First-principles data

At the r²SCAN+rVV10 level, the reaction Ru(tmm)(CO)3 → Ru(tmm)(CO)2* + CO (Ru(tmm)(CO)3 = tricarbonyl(trimethylenemethane)ruthenium) at a full inhibitor layer of (dimethylamino)trimethylsilane (bound by SiMe3(NMe2) + H* → SiC3H9* + C2H7N; 3.1 per nm²), less one molecule per cell, on HfO₂(1̄11) (monoclinic, hydroxylated, terminal OH 2.3/nm², bridging OH 2.3/nm²) (1.31 nm² surface unit cell) (remark: not checked against measurements; the reference layer relaxed to a lower form) shows a TS energy relative to separated reactants of 1.84 eV, an activation barrier from the adsorbed state of 2.50 eV, a change in transition-state energy due to the inhibitor (inhibited − uninhibited, most favorable site on each) of 1.30 eV, a reaction energy from the separated reactants to the adsorbed products of 1.66 eV and a reaction energy from the separated reactants to the separated products of 1.67 eV.
According to r²SCAN+rVV10, the reaction MoO2Cl2 → MoO2Cl* + Cl* at a full inhibitor layer of butanoic acid (bound by nPrCOOH → C4H7O2* + ½ H2; 5.6 per nm²) on clean (100) surface of TiN (1.78 nm² surface unit cell) (remark: not checked against measurements; from a constrained structure, not a true saddle; its electronic state is in doubt) has a TS energy relative to separated reactants of 2.36 eV and a change in transition-state energy due to the inhibitor (inhibited − uninhibited, most favorable site on each) of 6.31 eV.
At the rev-vdW-DF2//r²SCAN+rVV10 level, the reaction Mo(C6H6)2 → C12H11Mo* + H* (by C-H scission) at a full inhibitor layer of butanethiol (bound by BuSH → C4H9S* + ½ H2; 6.1 per nm²) on bare W(110) surface (1.48 nm² surface unit cell) (remark: not checked against measurements; a structure isn't fully relaxed; from a constrained structure, not a true saddle; the inhibitors move aside, over an unknown barrier) shows a TS energy relative to separated reactants of 6.43 eV and a change in transition-state energy due to the inhibitor (inhibited − uninhibited, most favorable site on each) of 9.63 eV.